DFT results

monoclinic ZrO2 (P21/c), Ge on Zr's site next to Mg on Zr's site, charge -1, spin 1/2, about C1 symmetry, nucleus: Zr with 7 O at 2.04 to 2.29 Å, 6.69 Å from the atom with the most spin
functional: DFT-HSE06
remark: this charge is never the stable one
e²qQ/h (⁹¹Zr): -24.6 MHz
asymmetry of the EFG tensor: 0.14
N↑ − N↓ in the atom's Voronoi cell: 0.000 electrons